{"compound": "tetragonal BSi₂P", "space_group": "I4̄2d, no. 122", "method": "DFT-HSE06", "bulk modulus [GPa]": 129}
{"compound": "tetragonal Hf₂ZrIn₄", "space_group": "P4/mbm, no. 127", "method": "PET-MAD-S 1.6 (machine-learned potential)", "bulk modulus [GPa]": 83}
{"compound": "tetragonal CdZn₂SSe₂", "space_group": "I4̄m2, no. 119", "method": "DFT-PBEsol", "bulk modulus [GPa]": 64}
{"compound": "tetragonal LiSrSb", "space_group": "P4/nmm, no. 129", "method": "DFT-r2SCAN", "bulk modulus [GPa]": 36}
{"compound": "tetragonal BaCuAs", "space_group": "I4₁md, no. 109", "method": "DFT-PBEsol", "bulk modulus [GPa]": 58}
{"compound": "orthorhombic CsAsS₃", "space_group": "Immm, no. 71", "method": "DFT-r2SCAN", "bulk modulus [GPa]": 9}
{"compound": "Y3AgPd8Bi4", "space_group": "I4/mmm", "method": "PET-MAD-S 1.6 (machine-learned potential)", "bulk modulus [GPa]": 92}
{"compound": "Au", "space_group": "Fm-3m", "method": "EAM (force field)", "bulk modulus [GPa]": 146, "experiment": "bulk modulus 167 GPa (fcc, 298 K)"}
{"compound": "monoclinic MgPb₇Se₇S", "space_group": "Cm, no. 8", "method": "PET-OMAD-S (machine-learned potential)", "bulk modulus [GPa]": 48}
{"compound": "La6NiSn2", "space_group": "Fm-3m", "method": "PET-OMat-S (machine-learned potential)", "bulk modulus [GPa]": 36}
{"compound": "monoclinic NbMo₅", "space_group": "C2/m, no. 12", "method": "PET-OMAD-S (machine-learned potential)", "bulk modulus [GPa]": 242}
{"compound": "monoclinic V₅Al₂", "space_group": "C2/m, no. 12", "method": "DFT-PBEsol", "bulk modulus [GPa]": 167}
{"compound": "MgZr2Rh", "space_group": "P4mm", "method": "DFT-PBEsol", "bulk modulus [GPa]": 99}
{"compound": "tetragonal Y₄Sc₃", "space_group": "I4/mmm, no. 139", "method": "PET-OMAD-S (machine-learned potential)", "bulk modulus [GPa]": 41}
{"compound": "orthorhombic PdPt₅AlIn", "space_group": "Immm, no. 71", "method": "SevenNet-0 (machine-learned potential)", "bulk modulus [GPa]": 208}
{"compound": "orthorhombic TiIrRhAl", "space_group": "Imm2, no. 44", "method": "DFT-r2SCAN", "bulk modulus [GPa]": 233}
{"compound": "tetragonal Cs₂InBr₅", "space_group": "I4mm, no. 107", "method": "DFT-PBEsol", "bulk modulus [GPa]": 10}
{"compound": "monoclinic Ba₂SnTe₃", "space_group": "C2/c, no. 15", "method": "PET-OMAD-S (machine-learned potential)", "bulk modulus [GPa]": 29}
{"compound": "orthorhombic La₄RuAu₃", "space_group": "Pmm2, no. 25", "method": "PET-OMAD-S (machine-learned potential)", "remark": "doubtful: it relaxed to a cell whose proportions differ from the given one's by over 8%", "bulk modulus [GPa]": 68}
{"compound": "cubic NbMnRuIr", "space_group": "F4̄3m, no. 216", "method": "SevenNet-l3i5 (machine-learned potential)", "bulk modulus [GPa]": 241}
{"compound": "monoclinic Zn₂Ga₂Al₃", "space_group": "C2/m, no. 12", "method": "DFT-PBEsol", "bulk modulus [GPa]": 73}
{"compound": "triclinic TaNbP₄", "space_group": "P1, no. 1", "method": "DFT-r2SCAN", "bulk modulus [GPa]": 166}
{"compound": "rhombohedral Hf₂CSe", "space_group": "R3m, no. 160", "method": "DFT-PBEsol", "bulk modulus [GPa]": 175}
{"compound": "orthorhombic LaYbS₃", "space_group": "Cmcm, no. 63", "method": "DFT-r2SCAN", "bulk modulus [GPa]": 80}